Computed values

compound	case	functional	remark	transition level above valence band of InAs (+2/+1) [eV]	transition level above valence band of InAs (+1/0) [eV]
As substituting for In near the interface of HfO2 with In-terminated InAs(001)	3.5 Å into the InAs from interface 2, the lower cation-terminated (001) face of InAs against HfO2, at a site bonded to 4 As	TASK	one site in one model; a metastable level in HSE06; the same calculation in HSE06 missed its lab check	0.23	0.48